Simulation summary

formula & space group & system & method & remark & result \\
\hline
gas-phase dissociative ionization e⁻ + BBr3(OMe2) → BBr3⁺ + Me2O + 2 e⁻ & - & - & PBE0-D3(BJ)//ωB97X-D3(BJ) & not checked against measurements & minimum energy thermochemically required for the reaction at 0 K 10.73 eV \\
niobium phosphide & I4$_{1}$md & isolated [100] nanowire with a diameter of 1.21 nm, made, wire stoichiometry Nb$_{12}$P$_{12}$, 24 atoms in the 1D unit cell & PBEsol on rescaled r²SCAN geometries & this method missed its lab check on elements' work functions & WF 4.23 eV \\
the sublimation 1/2 Al2(C4H10NO)2(Me)4(s) → AlC6H16NO(g) (C4H10NO has SMILES CNCCC[O-]) & - & molecular crystal, space group P21/c, 2 formula units per primitive cell & rev-vdW-DF2 & this method missed its lab check on differences between like compounds & Δ_subE_ZPE -6.4 kJ/mol \\
ruthenium & P6$_{3}$/mmc & surface step with line direction [0001] on the (10$\bar{1}$0) plane, monolayer-high step on the unreconstructed (3$\bar{1}$$\bar{2}$0) vicinal surface, 6.7 Å wide terraces with closely spaced top two planes, PBEsol minimum-energy edge termination with 7-fold coordinated Ru as its least coordinated atom & RPBE on rescaled PBEsol geometries & such dipoles came out smaller than the few measured ones & step dipole moment per repeat unit (positive when it reduces the work function) 0.231 D \\
pristine TiN(100) & - & reaction Mo(NtBu)2(NMe2)2 → Mo(NtBu)2(NMe2)* + NMe2* (Mo(NtBu)2(NMe2)2 = bis(tert-butylimido)bis(dimethylamido)molybdenum) at a full inhibitor layer of ethanol (bound by EtOH → C2H5O* + ½ H2; 6.7 per nm²), less one molecule per cell,, A = 1.78 nm², P = 10 Pa & transition-state theory on optB88-vdW//r²SCAN+rVV10 & not checked against measurements; a product has no bond to the surface, and might desorb; the product can fall back, so it assumes a further step that takes 1 s; with estimated vibrations & log₁₀ of the net reaction rate per surface site (s⁻¹) at 150 °C, side reactions ignored -22.9; log₁₀ of the net reaction rate per surface site (s⁻¹) at 250 °C, side reactions ignored -22.2; log₁₀ of the net reaction rate per surface site (s⁻¹) at 350 °C, side reactions ignored -21.7 \\
Si substituting for Ni at the metastable form of the coincidence interface of Si-terminated NiSi2(111) with O-terminated α-quartz SiO2(0001) & - & 7:4 surface-cell coincidence at 19.1° rotation, SiO$_{2}$ strained by 2.4% and 2.4%, one antisite atom per 0.88 nm² & DFT (PBEsol) & the same calculation in r2SCAN missed its lab check; an idealized interface, with no sites tried inside the SiO2; the partner has distorted; the clean interface may be only metastable; the fracture surfaces are metastable; the conductor would break within itself first; the bare oxygen-rich face may have a lower form & Rice–Wang ΔW$_{sep}$ per antisite atom (NiSi$_{2}$ fracture surface, < 0 embrittling) -0.88 eV \\
gaseous HfMeF & - & name: fluoro(methyl)hafnium & CCSD(T)//ωB97X-D3(BJ) & not checked against measurements; spin-contaminated & anion vertical detachment energy 0.70 eV \\
anatase TiO2 with 2 N for O and 1 O vacancy in 8 formula units & - & lowest arrangement found, stress-free, space group C2/m, the ideal anatase cell's axes a ≤ b, single domain at 0 K and fixed strain & DFT (LDA) & the same calculation in r2SCAN+rVV10 missed its lab check & dielectric constant along b between fields of ±1 MV/cm 53.5; change in polarization along b on applying 1 MV/cm 4.65 μC/cm²; ESD at 1 MV/cm along b 2.29 J/cm³ \\
SiH(NMe2)3 adsorbed on Ir(111), with a quarter layer of O in fcc hollows (2×2) & - & coverage 0.98 per nm², reacted: its Si on 1 O, 1 of its N on 1 Ir, rearranged, and in the adsorbate 1 Si-H bond opened and 1 N-H bond formed, and in the surface 3 Ir-O bonds opened and 1 Ir-O bond formed & vdW-DF2 & not checked against measurements; other products may be lower & reactive adsorption energy relative to the gas-phase molecule (negative = exothermic) -2.66 eV \\
gas-phase dissociative electron attachment e⁻ + SbCl2(OMe) → SbCl(OMe)⁻ + Cl & - & - & r²SCAN-D4//ωB97X-D3(BJ) & not checked against measurements & minimum energy thermochemically required for the reaction at 0 K 2.17 eV \\
amorphous Ga-Zn mixed oxide with a molar Ga-to-Zn ratio of 1:2 & - & Zn atom (bonded to 4 O at 1.89 to 2.45 Å), pristine structure from quench run 1 & DFT (r2SCAN) & such values missed their lab check; a learned potential made the glass & C_Q (e²qQ/h) of ⁶⁷Zn 36.8 MHz; asymmetry η$_{Q}$ of the quadrupole coupling tensor 0.74 \\
Si$_{0.5}$Ge$_{0.5}$(100)(2×1) with one F per dimer atom & - & etch step (*Si)2(*SiF)GeF + H(g) → (*Si)2GeHF + *SiF• (H• breaking the Ge-Si dimer bond, from the Ge side), site with one Ge atom initially bonded to one F (1.74 Å) and three Si (2.40, 2.41, 2.46 Å), 1.22 nm² surface cell & r²SCAN+rVV10 & one random arrangement of the alloy & Ge-H distance of the newly formed bond in the product 1.53 Å \\
amorphous In-Ga-Zn oxide (In:Ga:Zn = 4:1:1) & - & metal with the most spin at interstitial H (charge 0; with a neutral H atom or a hole on O) & DFT (r2SCAN) & a learned potential made the glass; the isotropic part lacks core polarization; such forms are almost never the stable ones; most sites ionize in HSE06 & isotropic ⁶⁷Zn hyperfine coupling (mean over 4 sites where that is Zn) -40.0 MHz; isotropic ⁶⁷Zn hyperfine coupling (lowest of 4 sites where that is Zn) -80.0 MHz; isotropic ⁶⁷Zn hyperfine coupling (highest of 4 sites where that is Zn) 22.0 MHz; scatter (1σ) of the isotropic ⁶⁷Zn hyperfine coupling (over 4 sites where that is Zn) 44 MHz \\
amorphous In-Ga-Zn oxide (In:Ga:Zn = 2:1:2) & - & H atom (neighbours Zn at 1.70 Å (which has 3 O), In at 1.81 Å (5 O), In at 2.44 Å (5 O); nearest O at 2.39 and 2.44 Å) at interstitial H (charge -1; as H on metal; nearest metals Zn at 1.7 Å, In at 1.8 Å, In at 2.4 Å, In at 3.1 Å and Zn at 3.6 Å) & HSE06 on r²SCAN geometries & such values missed their lab check, which had only other elements; a learned potential made the glass; usually not the lowest form at this charge & nuclear quadrupole coupling constant C_Q of ²H 0.063 MHz; asymmetry η$_{Q}$ of the quadrupole coupling tensor 0.50 \\
zinc oxide & - & - & DFT (PBEsol) & - & interatomic separation r(O-Zn) for the 4 Zn atoms closest to O 1.97 Å; harmonic oxygen–zinc stretch constant for the 4 closest zinc atoms 5.6 eV/Å² \\
N-doped monoclinic ZrO$_{2}$ (P21/c) with N on 3.12% of anion sites and charge-compensating vacancies on 1.56% of O sites & - & Zr$_{32}$O$_{61}$N$_{2}$ cell, energetically most favorable orientation of this phase when held to the polar phase's (001) plane at +2% equibiaxial strain & r²SCAN+rVV10 & - & mean Born dynamical charge of Zr 5.27 e; mean Born dynamical charge of N -3.24 e; mean Born dynamical charge of O -2.66 e \\
isolated neutral Ge–Ta atom pair & - & energies in the center-of-mass system, collision at zero impact parameter, lowest state found & scalar-relativistic ωB97M-V & not checked against measurements & classical turning point at 300 eV 0.888 Å; classical turning point at 1000 eV 0.663 Å; classical turning point at 3000 eV 0.4875 Å \\
gaseous LaCl2(NCO) & - & name: dichloro(isocyanato)lanthanum & binary-encounter-Bethe (BEB) theory on Hartree-Fock orbitals with an ωB97M-V threshold & not checked against measurements; Hartree-Fock's electronic state may differ from DFT's & maximum total electron ionization cross section σ$_{max}$ 14.8 Å²; electron energy at the ionization cross section maximum 77 eV \\
MoH(CO)* dissociation into MoH* and CO* on Mo(110) & - & - & r²SCAN+rVV10//rev-vdW-DF2 & this method puts whole depositions too far uphill & ΔE$_{rxn}$ (species adsorbed separately) 0.55 eV \\
SiH2 adsorbed on bare Si(100), with buckled dimers (p(2×2)) & - & coverage 0.85 per nm², intact & r²SCAN+rVV10 & this method missed its lab check & adsorbate binding energy E$_{b}$ (more negative = stronger binding) -3.75 eV \\
sinoite (disilicon dinitride oxide) & - & La on the Si site (La$_{Si}$), each chemical potential set to the energy per atom of the pure element & rev-vdW-DF2 with HSE06 band edges & not converged with the cell's size; not checked against measurements & defect formation energy at mid-gap 2.28 eV; equilibrium charge state for a mid-gap Fermi level -1 e \\
Gd_Hf + V_O complex at the (010)-plane 180° domain wall in Pca2₁ orthorhombic HfO$_{2}$ & - & tetragonal distortion in antiphase across a Pbca-like boundary, polar layers not offset, net charge +1, pair at nonpolar parent coordinates (0, 0, 0) and (0.25, -0.25, -0.25), O site of coordination number 3, 53 Å² of boundary per pair, boundary motion with O traversing the cation plane & r²SCAN on r²SCAN+rVV10 geometries & not checked against measurements; the defect partly reverses its neighbours; the defect changes its form as the wall passes; a layer can be half reversed, so the wall's places are only nominal; the defect's form is only metastable; a lower path may be missing; uncorrected for its images' field, which can attract the wall & ΔE‡ of the domain-wall step through the defect, easier direction 1.121 eV; energy barrier for the domain wall to step through the defect in the harder direction 1.266 eV; overall activation energy for the domain wall to cross the defect, easier direction 1.294 eV; overall energy barrier for the domain wall to pass the defect, harder direction 1.507 eV \\
gaseous RhCp(PH3) & - & name: (cyclopentadienyl)(phosphine)rhodium & ωB97M-V//ωB97X-D3(BJ) & not checked against measurements & anion vertical detachment energy 1.20 eV \\
aqueous [Mn(C2O4)(H2O)4] & - & octahedral, sextet, ligand bound by 2 carboxyl O; ligand, in any protonation state: oxalate & ωB97M-V/SMD//B3LYP-D4 with no outer waters & - & E$_{HOMO}$ -8.836 eV; energy of the lowest unoccupied molecular orbital (which may be diffuse) 0.504 eV; solvation energy ΔE$_{solv}$ in implicit solvent -342.3 kJ/mol; μ 27.67 D \\
bare m-HfO$_{2}$($\bar{1}$11) surface & - & reaction Hf* + 4 CH3COOH(g) → Hf vacancy holding 4 H + Hf(CH3COO)4(g) at a top Hf atom (originally bonded to 6 O), in-plane supercell area: 1.31 nm2 & rev-vdW-DF2//r²SCAN+rVV10 & r2SCAN+rVV10 missed its lab check on which materials etch; the last uptake includes an O atom's return to its site & overall reaction energy per removed atom -1.90 eV \\
gas-phase reaction e + C$_{2}$F$_{3}$Cl → C$_{2}$F$_{3}$ + Cl⁺ + 2e & - & parent molecule: chlorotrifluoroethylene & ωB97M-V//ωB97X-D3(BJ) & - & minimum energy thermochemically required for the reaction at 0 K 17.21 eV \\
(001) SrO/BaO superlattice in the rock-salt structure & - & periodic 2/2 stack of cation planes, vanishing stress tensor, sp. gr. P4/nmm & DD-PBE0 on r²SCAN+rVV10 geometries & not checked against measurements & computed band-gap energy 4.20 eV \\
clean α-Al$_{2}$O$_{3}$(0001) surface & - & reaction AlCl3(NH3)* + NH3(g) → AlCl3(NH3)2* at a top Al atom (originally bonded to 3 O), in-plane supercell area: 1.37 nm2 & rev-vdW-DF2//r²SCAN+rVV10 & not checked against measurements; a state may be metastable & energy of reaction for ligand uptake -1.25 eV \\
amorphous indium gallium zinc oxide with an atomic ratio of In:Ga:Zn = 1:3:2 & - & O atom (bonded to 1 In and 2 Ga at 1.82 to 2.36 Å), pristine structure from quench run 4 & r²SCAN with semicore states & such values missed their lab check; a learned potential made the glass; the sign means little, as η is near 1 & C_Q (e²qQ/h) of ¹⁷O -4.76 MHz \\
a-InGaZnO$_{4}$ terminated by OH at an areal density of 6.9 nm⁻² & - & band of the Ga-O stretch of OH bonded to Ga (mixed with the bend of OH bonded to two Zn; the lower in wavenumber of 2 such; one mode per cell), slab model with a cell area of 1.2 nm² & DFT (PBEsol) & not checked against measurements; one small patch, and a learned potential made the glass & IR intensity per cell from the dynamic dipole normal to the surface 0.5 km/mol \\
gas-phase dissociative ionization e⁻ + Si(iPr)Cl3 → SiCl3 + iPr⁺ + 2 e⁻ & - & - & CCSD(T)//ωB97X-D3(BJ) & not checked against measurements & minimum energy thermochemically required for the reaction at 0 K 11.21 eV \\
CaHfO$_{3}$ perovskite & - & (111)-oriented film under 0% biaxial strain, space group P21/c, pseudocubic axes with a ≤ b ≤ c, single domain, 0 K, constant strain & DFT (PBEsol) & not checked against measurements & lowest principal static dielectric constant 26.5; middle eigenvalue of the static dielectric tensor 28.5; largest principal zero-frequency dielectric constant 43.1 \\